Computed values

r²SCAN predicts that SrMgBiH [P3m1] (temperature: 600, doping: 20) has a thermoelectric power factor (PF) along the most favourable axis divided by that of an untextured polycrystal, for electrons of 1.41.